Calculated properties

Cd₃ZnS₃Se [#160], under biaxial strain of +2.4% in the (101̄0) plane by DFT-PBEsol => lowest optical phonon at the zone centre (negative if imaginary) 51.55 cm⁻¹